Calculated properties

Within r2SCAN, a neutral boron vacancy (site 1 of 3) in MoNbTa2B4 (space group Amm2, no. 38) (calculated in a cell of 24 atoms) is found to have a reflectance at 589 nm of 56.02 %, a refractive index at 589 nm of 3.498, an imaginary part of the refractive index at 589 nm of 3.403, a refractive index at 193 nm of 1.998 and an imaginary part of the refractive index at 193 nm of 2.383. HfTaV (space group P3m1) was studied in PBEsol, where its reflectance at 589 nm equals 55.10 %, its refractive index at 589 nm equals 2.951, its imaginary part of the refractive index at 589 nm equals 3.268, its refractive index at 193 nm equals 1.281 and its imaginary part of the refractive index at 193 nm equals 2.600. Within HSE06, NaK3H4S4 (space group P1, no. 1) is found to have a reflectance at 589 nm of 5.574 %, a refractive index at 589 nm of 1.618, an imaginary part of the refractive index at 589 nm of 0.000, a refractive index at 193 nm of 2.088 and an imaginary part of the refractive index at 193 nm of 0.304. A neutral C interstitial in Pt9CuIn2 (space group P4/mmm) (24-atom cell) was studied in PBEsol, where its reflectance at 589 nm equals 65.70 %, its refractive index at 589 nm equals 2.797, its imaginary part of the refractive index at 589 nm equals 4.267, its refractive index at 193 nm equals 1.886 and its imaginary part of the refractive index at 193 nm equals 1.655. A gallium atom occupying a zinc lattice site (site 2 of 2) in Zn7MgO8 (space group I-4m2, no. 119) (1/14 substitution) was studied in PBEsol, where its reflectance at 589 nm equals 6.919 %, its refractive index at 589 nm equals 1.713, its imaginary part of the refractive index at 589 nm equals 0.032, its refractive index at 193 nm equals 2.041 and its imaginary part of the refractive index at 193 nm equals 0.580. Within revTPSS, C substituting for N (next to 3 Nb and 3 Ta) in TaNbVN3 (space group P3m1) (8.33% C) is found to have a reflectance at 589 nm of 47.76 %, a refractive index at 589 nm of 4.448, an imaginary part of the refractive index at 589 nm of 2.092, a refractive index at 193 nm of 2.457 and an imaginary part of the refractive index at 193 nm of 2.486. Pb3BeS4 (space group P-43m, no. 215) was studied in PBEsol, where its reflectance at 589 nm equals 26.69 %, its refractive index at 589 nm equals 2.727, its imaginary part of the refractive index at 589 nm equals 0.994, its refractive index at 193 nm equals 1.212 and its imaginary part of the refractive index at 193 nm equals 1.822. CuAgCs2Br3Cl3 (space group Fmm2, no. 42) was studied in PBEsol, where its reflectance at 589 nm equals 14.24 %, its refractive index at 589 nm equals 1.410, its imaginary part of the refractive index at 589 nm equals 0.877, its refractive index at 193 nm equals 2.194 and its imaginary part of the refractive index at 193 nm equals 0.595. A potassium atom occupying a calcium lattice site in monocalcium aluminate (space group P21/m, no. 11) (1/4 substitution) was studied in PBEsol (remark: doubtful: the moment doesn't fit the electron count, so bands are partly filled on this k-mesh), where its reflectance at 589 nm equals 5.175 %, its refractive index at 589 nm equals 1.581, its imaginary part of the refractive index at 589 nm equals 0.085, its refractive index at 193 nm equals 2.171 and its imaginary part of the refractive index at 193 nm equals 0.286. Within rev-vdW-DF2, Cu2RuBr6 (space group R-3) is found to have a reflectance at 589 nm of 21.10 %, a refractive index at 589 nm of 2.354, an imaginary part of the refractive index at 589 nm of 0.827, a refractive index at 193 nm of 2.193 and an imaginary part of the refractive index at 193 nm of 1.124. Within HSE06, zinc germanate (space group I-42d, no. 122) is found to have a reflectance at 589 nm of 7.538 %, a refractive index at 589 nm of 1.757, an imaginary part of the refractive index at 589 nm of 0.000, a refractive index at 193 nm of 1.887 and an imaginary part of the refractive index at 193 nm of 0.243. Experiment gives Zn2GeO4 (hexagonal, R-3) a refractive index of 1.802 (at 589 nm, along c). Pt4LaSi (space group Cmmm, no. 65) was studied in r2SCAN, where its reflectance at 589 nm equals 59.81 %, its refractive index at 589 nm equals 2.697, its imaginary part of the refractive index at 589 nm equals 3.630, its refractive index at 193 nm equals 1.706 and its imaginary part of the refractive index at 193 nm equals 1.644. Within PBEsol, Zn3Ni4Ge (space group Fmmm, no. 69) is found to have a reflectance at 589 nm of 53.39 %, a refractive index at 589 nm of 1.993, an imaginary part of the refractive index at 589 nm of 2.854, a refractive index at 193 nm of 1.672 and an imaginary part of the refractive index at 193 nm of 2.339. Within r2SCAN, a zirconium atom occupying a hafnium lattice site in Hf2ScB6 (space group P-31m, no. 162) (1/12 substitution) is found to have a reflectance at 589 nm of 41.46 %, a refractive index at 589 nm of 3.726, an imaginary part of the refractive index at 589 nm of 1.768, a refractive index at 193 nm of 2.023 and an imaginary part of the refractive index at 193 nm of 1.829. CdAl5Fe (space group Ama2, no. 40) was studied in r2SCAN, where its reflectance at 589 nm equals 61.64 %, its refractive index at 589 nm equals 4.773, its imaginary part of the refractive index at 589 nm equals 4.055, its refractive index at 193 nm equals 0.543 and its imaginary part of the refractive index at 193 nm equals 2.475. Within MVS, Nb3TaSeS11 (space group Pm, no. 6) is found to have a reflectance at 589 nm of 39.08 %, a refractive index at 589 nm of 4.114, an imaginary part of the refractive index at 589 nm of 0.926, a refractive index at 193 nm of 1.828 and an imaginary part of the refractive index at 193 nm of 2.246.